[DFT-HSE06] Na₂SiS₃ (space group Cmc2₁), fixed Ag₂SiS₃ cell: theoretical band gap = 4.10 eV
[DFT-HSE06] Ti₆Cd₂Cu (space group Fmmm): atomic volume = 17.4 A^3/atom
[PET-OMAD-S (machine-learned potential)] ordered InP₀.₂₅As₀.₂₅Sb₀.₅ (space group P4̄2m): K_0 = 48 GPa
[HSEsol] TaNiPtZn (space group F222): theoretical band gap = 0.00 eV
[DFT-PBEsol] NiB (space group Cmcm), -1.5% uniaxial strain along [010]: lowest zone-center optical phonon frequency (negative if imaginary) = 212.8 cm^-1
[SOGGA11] Mg₂CdSc₆In₃ (space group C2/m): theoretical band gap = 0.00 eV
[DFT-PBEsol] Mo₃TiC₂Ge₂ (space group P3m1): K_0 = 211 GPa
[DFT-r2SCAN] Ti₄In₃ (space group P6/mmm): density of states N(E) averaged over approximately E_F ± 0.2 eV = 0.518 states/eV per atom
[HSE06+D3(BJ)] NbVS₃Te (space group P3m1): atomic volume = 18.9 A^3/atom
[PET-OMAD-S (machine-learned potential)] NaSrTeI (space group R3m): lowest zone-center optical phonon frequency (negative if imaginary) = 55.73 cm^-1, κ_l,avg (300 K) = 0.702 W m-1 K-1, κ_L perpendicular to c at 300 K = 0.828 W m-1 K-1, c-axis lattice thermal conductivity at 300 K = 0.449 W m-1 K-1, κ_l,avg (300 K, no isotope scattering) = 0.702 W m-1 K-1
[DFT-PBEsol] CaNb₂Ru₃ (space group P4/mmm): calculated density = 8.705 g/cc, nearest-neighbor distance averaged over all atoms = 2.708 Å, lattice parameter a = 3.162 Å, c lattice constant = 10.10 Å, ⟨d⟩ from the Ca site to its 14 NNs = 3.136 Å
[SevenNet-l3i5 (machine-learned potential)] RbCuSe (space group P6̄m2): atomic volume = 27.2 A^3/atom